Computed values

formula, space group, case, functional, remark, result, measured
an isolated pair of neutral Rb and Lu atoms, -, "lowest electronic state found, positive if the Lu end is positive", scalar-relativistic r²SCAN, -, μ(R = 2.4 Å) -4.75 D; μ(R = 2.6 Å) -5.12 D; μ(R = 2.8 Å) -5.32 D; μ(R = 3 Å) -5.50 D; μ(R = 3.25 Å) -5.82 D, -
polar Pca2₁ ZrO₂ with cation-site Ga and anion-site F fractions of 3.12% and 1.56% respectively, -, "stress-free, one quasi-random Zr31GaO63F cell, single domain, axis 1 the long one and 3 along the polarization as counted from fluorite", GGA-PBEsol, not checked against measurements, elastic constant C11 345 GPa; elastic constant C22 367 GPa; elastic constant C33 365 GPa; elastic constant C23 124 GPa; elastic constant C13 106 GPa; elastic constant C12 134 GPa, -
a-Al₂O₃ with OH coverage of 7.2 nm⁻², -, "C atom (bonded to O and Ru; one of 2 alike) of intact adsorbed RuCpEt(CO)2, coverage 0.90 per nm²", PBEsol ΔSCF on r²SCAN+rVV10 geometries, "its lab check passed, but had no case like this; one small patch, and a learned potential made the glass; the surface is metastable, as it has a lower form", "C 1s core-level binding energy (CLBE, from the surface's pre-adsorption vacuum level, aligned to one measured peak) 292.54 eV", -
bare (101)-oriented anatase TiO₂ substrate, -, "ordered monolayer of the carboxylic acid C9H18O2 (R-COOH → RCOO* + H*, R = octyl, H* on a surface anion), 3.45 molecules per nm², 2 per cell", rev-vdW-DF2, "protons moved, so the layer isn't quite the equation's product", count of tail torsion angles in the gauche state 0 per cell; average number of bonds anchoring the adsorbate to the surface 1.5 per molecule; average adsorbate–substrate bond length d(O–Ti) 2.09 Å, -
ruthenium metal, P6₃/mmc, substitutional Pb solute on the Ru site at a coherent (101̄2) twin boundary, PBEsol on r²SCAN geometries, not checked against measurements; the reference site may not be converged, "ΔE_seg (smaller-volume site in the fault plane, negative = segregation favored) 0.116 eV; segregation energy at the lowest-energy site near the fault (negative = bound) -0.794 eV", -
"I/RhSi(011) with Si termination (MnP-type, b < a < c setting)", -, 1.58 nm² cell, rev-vdW-DF2, not checked against measurements, "average formation energy per adsorbed species at 10.1 per square nanometre, relative to I2 in the gas phase -1.02 eV", -
amorphous indium gallium zinc oxide with an atomic ratio of In:Ga:Zn = 1:2:1, -, "O atom (bonded to 1 In and 2 Ga; to 1 In and 3 Ga without the defect; 2.98 Å from the defect) at an O vacancy holding one H (charge -1; as H on metal; the missing O was bonded to 1 In and 2 Ga; nearest metals In at 1.6 Å, Ga at 1.7 Å, Ga at 2.0 Å, Zn at 3.4 Å and In at 3.8 Å)", LAK on r²SCAN geometries, "such values missed their lab check; a learned potential made the glass; metals trap two of the electrons, and in HSE06 such forms are almost never as stable as charge +1", ¹⁷O quadrupolar coupling constant C_Q 4.57 MHz, -
unsupported 5-cation-layer slab model of the (111) surface of cubic fluorite CeO₂ (Fm-3m), -, with 7 H2O taken up on each face per 51 Å² cell, r²SCAN+rVV10, not checked against measurements; some molecules are loosely bound and turn easily; sensitive to the arrangement of H, "magnitude of the vacuum-level step across the film 0.00 eV; ΔIP vs. bare film (bulk VBM reference, mean of both surfaces) -0.68 eV", -
zinc(II) oxide, -, "complex formed by substitutional F on the O site and a missing Zn atom, charge +1, spin 1, about Cs symmetry, nucleus: Zn with 4 O at 1.94 to 2.00 Å, 2.0 Å from the atom with the most spin, mean of 2 alike", HSE, the isotropic part lacks core polarization, ⁶⁷Zn principal hyperfine coupling constant (smallest in magnitude) -8.11 MHz; intermediate-magnitude principal value of the ⁶⁷Zn hyperfine tensor -8.83 MHz; largest-magnitude principal value of the ⁶⁷Zn hyperfine tensor -11.1 MHz, -
cubic diamond (carbon), -, "substitutional Li, charge +1, 2 unpaired electrons, Li relaxed off the site", r²SCAN + T-matrix, "not checked against measurements; leaves out scattering by the defect's spin or reorientation; rough, as an atom is too loosely held to be harmonic", frequency of resonant phonon scattering 5.1 THz, -
clean Ge(001)-(2×1) apart from the reaction site, -, "reaction BH* → B* + H* (decomposition of an adsorbed fragment; the group's H moves to a surface Ge atom that is two bonds from its site) bridging the two atoms of one dimer (Ge and Ge), 2.56 nm² cell", r²SCAN+rVV10, this method missed its lab check on barriers, activation energy 1.90 eV; activation energy of the reverse reaction 1.55 eV, -
monoclinic ZrO2, P21/c, "S on O's site, on the 4e site with 3 Zr + 1 O neighbours at a mean 2.21 Å", DD-RSH-CAM, an unsure finite-size correction, (6+/4+) level relative to the valence band maximum 2.19 eV; (6+/4+) level's depth below the conduction band minimum 4.10 eV, -
gaseous SiH2(OEt), -, name: ethoxodihydridosilicon, ωB97M-V without VV10//ωB97X-D3(BJ), not checked against measurements, average static electronic dipole polarizability 9.38 Å3, -
gas-phase negative ion formation via e⁻ + MoO₂HCl → MoO₂H⁻ + Cl, -, -, PBE0-D3(BJ)//ωB97X-D3(BJ), not checked against measurements, thermochemical reaction threshold ΔE(0 K) 2.22 eV, -
"Br-covered Cu(110) at a coverage of 1.4 Br atoms/nm², starting from the clean surface", -, "removal of one surface atom as CuBr(g), 0.72 nm² cell", rev-vdW-DF2//r²SCAN+rVV10, not checked against measurements; an upper bound, "removal energy at the easiest site found, with any ligands taken from the surface 3.75 eV", -
InGaZnO₄ with an amorphous structure, -, "In atom (bonded to 6 O; 3.62 Å from the defect) at interstitial H (charge -1; as H on metal; nearest metals Zn at 1.7 Å, Zn at 1.7 Å, In at 2.6 Å, Ga at 3.3 Å and Zn at 3.3 Å)", HSE06 on r²SCAN geometries, "such values missed their lab check, which had only other elements; a learned potential made the glass; usually not the lowest form at this charge", ¹¹⁵In NMR quadrupolar coupling parameter C_Q 117 MHz, -
"H abstraction from adsorbed 1,3-CHD by the Mo(110) surface to form cyclo[CH₂CHCHCHCHCH]* and H*", -, "chd: 1,3-cyclohexadiene", RPBE//rev-vdW-DF2, -, activation energy from the adsorbed reactant 0.29 eV; transition-state energy relative to the gas-phase reactant -0.71 eV, -
"Si₀.₇₅Ge₀.₂₅(001)-2×1 with H surface coverage, in-plane lattice constant fixed to that of Si (ε = −1.0%)", -, "reaction SiCl2(g) + H* → SiHCl2* (insertion in a surface bond) at a surface Si atom, 2.36 nm² cell", transition-state theory on RPBE//r²SCAN+rVV10, not checked against measurements; one random arrangement of the alloy, "log10 r (r in s⁻¹ per free site), from the gas phase at 1 Torr and 400 °C -4.6; log10 r (r in s⁻¹ per free site), from the gas phase at 1 Torr and 600 °C -3.2; log10 r (r in s⁻¹ per free site), from the gas phase at 1 Torr and 800 °C -2.2; log10 r (r in s⁻¹ per free site), from the gas phase at 1 Torr and 1000 °C -1.6", -
gaseous V(NMe2)2⁺, -, "triplet, cation of: bis(dimethylamido)vanadium", ωB97X-D3(BJ), -, Hirshfeld partial charge on vanadium 0.62 e; Hirshfeld charge per dimethylamido ligand 0.19 e; net Hirshfeld spin population at the V site 2.17; net Hirshfeld spin per N(CH3)2 fragment -0.08, -
gas-phase dissociation Zn(tBu)⁻ → Zn + tBu⁻, -, -, ωB97M-V//ωB97X-D3(BJ), not checked against measurements, dissociation energy at 0 K 1.22 eV, -
gaseous SeH(SMe), -, name: hydrido(methanethiolato)selenium, ωB97M-V//ωB97X-D3(BJ), not checked against measurements, ionisation energy (vertical) 9.15 eV; adiabatic ionization energy 8.31 eV; EA (adiabatic) 0.63 eV; VDE (anion) 2.00 eV, -
reaction 1/2 [Al(N(CH3)2)3]2(g) + RhCp(CO)2(g) → RhAl(s) + CpH(g) + 3 CH3NCH2(g) + 2 CO(g) + H2(g), -, -, ωB97M-V with measured sublimation enthalpies and rev-vdW-DF2's formation energy of the solid, this method missed its lab check, reaction enthalpy at 298 K 3.45 eV, -
Co on the Ti site at the (011) twin boundary in C54 TiSi₂, -, "one solute atom per 1.13 nm², with a the shortest axis and c the longest", RPBE, not checked against measurements, "change in ideal work of separation per segregant atom, Rice-Wang thermodynamic model, segregant at its most favourable site on either fracture surface (negative if embrittling) -1.53 eV", -
gas-phase dissociative electron attachment e⁻ + ScHEt2 → ScHEt + C2H5⁻, -, -, B2GP-PLYP-D3(BJ)//ωB97X-D3(BJ), not checked against measurements, thermochemical reaction threshold ΔE(0 K) 3.21 eV, -
Magnéli phase Ti₇O₁₃, -, -, r²SCAN+rVV10//rev-vdW-DF2, not checked against measurements; has imaginary modes; open d shells are described poorly without a U, ΔEf -3.36 eV/atom, formation enthalpy = -6178 kJ/mol (298 K)
gas-phase ion-pair formation e⁻ + NHMe → NMe⁺ (rearranged) + H⁻ + e⁻, -, parent molecule: methylaminyl radical, B2GP-PLYP-D3(BJ)//ωB97X-D3(BJ), not checked against measurements, thermochemical reaction threshold ΔE(0 K) 10.61 eV, -
solid Sn(OCH2tBu)2, -, "molecules joined by long bonds, space group P1, 2 formula units per primitive cell", rev-vdW-DF2, this method missed its lab check on differences between like compounds, ΔZPE of sublimation -3.6 kJ/mol, -
the gas-phase reaction AlCl2(dmae) → AlCl2 + dmae, -, dmae: 2-dimethylaminoethoxo, PBE0-D3(BJ), not checked against measurements, bond dissociation energy at 298 K (as an enthalpy) 561.9 kJ/mol; molar reaction entropy Δ_rS_m at 298 K and 1 bar 213 J/(mol K), -
alpha-quartz silicon dioxide, -, "substitutional Fe on the Si site, charge 0, spin 2, about C2 symmetry, nucleus: Si with 4 O at 1.61 to 1.62 Å, 3.13 Å from the atom with the most spin, mean of 2 alike", HSE, -, net spin within the atom's Voronoi cell 0.012 electrons; s-orbital spin population in the atom's PAW sphere 0.003 electrons; local p-channel spin population (PAW-sphere projection) 0.006 electrons; Nd↑ − Nd↓ in the atom's PAW sphere 0.004 electrons, -
"polar orthorhombic (Pca21) Hf0.5Zr0.5O2 with Y on 6.25% of the cation sites, Ge on 3.12% of the cation sites and compensating vacancies on 1.56% of the O sites", -, "stress-free, one quasi-random Zr15Hf14Y2GeO63 cell, single domain, axis 1 the long one and 3 along the polarization as counted from fluorite", r²SCAN, not checked against measurements, elastic constant C11 319 GPa; elastic constant C22 382 GPa; elastic constant C33 385 GPa; elastic constant C23 127 GPa; elastic constant C13 103 GPa; elastic constant C12 128 GPa, -
reaction Pt(cyclo[CH2CH2CHCHCH2CHCHCH])(CH3)2* → Pt(CH3)2* + cyclo[CH2CH2CHCHCH2CHCHCH]* on Si-terminated PtSi(011) (axes b < a < c), -, -, harmonic transition-state theory on rev-vdW-DF2, this method missed its lab check on barriers; a pose with a barely broken bond is lower; the surface itself rearranges; the saddle is mainly another motion than the bond's breaking, log10 of the backward rate constant in site⁻¹ s⁻¹ at 300 °C and unit coverages -4.1, -
indium(III) antimonide, -, substitutional Co on the In site, HSE, a further charge may be stable; this method missed its lab check, highest stable charge q 0.00 e; lower end of the stable charge-state range -1 e, -